First-principles data

[r2SCAN] MoNiIrSi2 (space group Pm) (remark: the magnetic order is undecided): magnetic moment = 0.0 μB per atom
[r2SCAN] α-Zn3(PO4)2 (space group C2/c): magnetic moment = 0.0 μB per atom
[r2SCAN] monoclinic Mg3B6C8 (space group #4): magnetic moment = 0.0 μB per atom
[r2SCAN] rhombohedral CuScO3 (space group #161): magnetic moment = 0.0 μB per atom
[OFR2] Mn2Al (space group I4/mmm): magnetic moment = 0.0 μB per atom
[r²SCAN+rVV10] LaAgMgSe3 (space group R3m): magnetic moment = 0.0 μB per atom
[r²SCAN+rVV10] orthorhombic WAl2As4 (space group #31): magnetic moment = 0.0 μB per atom
[r²SCAN+rVV10] cubic BiSc3O6 (space group #206): magnetic moment = 0.0 μB per atom